compound & symmetry & system & theory & remark & result & lab value \\
\hline
Sc4PSb3 & Cmmm, #65 & - & mBEEF & - & average volume per atom 23.6 Å3/atom & - \\
LiHfRhPb & F-43m, #216 & - & DFT (LDA) & - & ΔHf -0.55 eV per atom & - \\
Li6PO5Br & F-43m & - & SOGGA & - & static dielectric constant ε0 9.9 & - \\
ZrCo2Si2 & I4/mmm, #139 & - & DFT-PBEsol & - & ΔHf -0.89 eV per atom & - \\
Sr2RuAlO6 & Fm-3m, #225 & biaxial ε∥ = +1%, (001) plane & PBEsol+DMFT & not the ground state & highest long-lived on-site d-electron moment in the paramagnetic (PM) phase 2.293 Bohr magnetons; max. d-shell μ_inst 2.618 Bohr magnetons & - \\
Sc4AuGa3 & P4/mmm, #123 & - & hybrid DFT (HSE06) & - & calculated E_gap 0.00 eV & - \\
ZrVP & I4/mmm, #139 & - & DFT-PBEsol & - & electronic DOS in a window of about ±0.2 eV centered on the Fermi energy 0.600 states/eV per atom; polycrystalline shear modulus in the Voigt-Reuss-Hill approximation 92.08 GPa; VRH-averaged elastic modulus E 237.3 GPa; elastic stiffness coefficient c11 248.3 GPa; elastic stiffness coefficient c12 177.7 GPa; elastic stiffness coefficient c13 126.4 GPa & - \\
TiTaMnNi & F-43m, #216 & - & hybrid DFT (HSE06) & - & electronic DOS in a window of about ±0.2 eV centered on the Fermi energy 0.851 states/eV per atom; avg. Fermi velocity vF 3.457 10⁵ m/s & - \\
Ti2HfRh3 & P4/mmm, #123 & - & DFT-PBEsol & - & elastic stiffness coefficient c33 304.8 GPa; elastic stiffness coefficient c44 55.42 GPa; intraband plasma frequency ωp (isotropic average) 3.929 eV; ħω_p,ab 4.368 eV; intraband plasma frequency ωp (E ∥ c) 2.854 eV; direction-averaged ρλ 11.75 10⁻¹⁶ Ω m² & - \\
CSe & P213 & - & HISS & - & calculated smallest direct gap 2.869 eV & - \\
FrCs2TaO4 & I-42m, #121 & - & DFT-PBEsol & - & ΔHf -2.21 eV per atom & - \\
Fe3Ge & Pm-3m & -2% uniaxial strain along [111] & r2SCAN+SOC & - & net magnetic moment μ 1.95 μ_B/atom & unstrained Fe3Ge (cubic, Pm-3m): saturation moment per atom 1.65 μB \\